Formula  Case  Method  Remark  Result
monoclinic HfO2 (-111) surface after fluorination (18.3 × 10¹⁴ F atoms/cm²)  surface Hf atom (bonded to 4 F and O, and to C of the adsorbate; 0.2 Å below the adsorbate-free surface's top heavy atom) beside reacted InMe3 (split into C2H6In (on F) and CH3 (on Hf)), θ = 0.76 nm⁻²  HSE06 ΔSCF on r2SCAN+rVV10 geometries  its lab check passed, but had no case like this; the surface is metastable, as it has a lower form; other products may be lower; less sure for a transition metal in a compound  E_B(Hf 4f7/2) − E_B(substrate Hf 4f7/2) 0.57 eV
hydroxylated α-cristobalite SiO2(101) (single silanols, 4.9 OH/nm²)  Hf atom (in C6H17HfN2O2; bonded to 2 N and 2 O, and to 2 O of the surface) of the adsorbed product of the step O-Hf(NEtMe)3* + H2O2 → O-Hf(NEtMe)2(OOH)* + HNEtMe (earlier: Hf(NEtMe)4 binds at O-H and loses NEtMe as HNEtMe), θ = 0.61 nm⁻²  PBEsol ΔSCF on r2SCAN+rVV10 geometries  not checked against measurements; the product may have lower forms; less sure for a transition metal in a compound  Hf 4f7/2 core-level shift with respect to Hf bound to 4 N in gas-phase TEMAH 1.01 eV